Crystal, Space group, Case, lab value, Functional, Result
antifluorite Mg2Si, -, uniaxial strain ∥ [001]: -1.2%, "unstrained Mg2Si (fluorite, Fm-3m): smallest direct gap 2.1 eV (Γ15 to Γ1 transition, from optical spectra)", HSE06, calculated Eg^dir 2.541 eV; total energy per atom referenced to zero strain 1.152 meV atom⁻¹; uniaxial normal stress (compression negative) -1.450 GPa
W3MoSe2Te6, "P3m1, trigonal", -, -, TASK, calculated Eg^dir 0.250 eV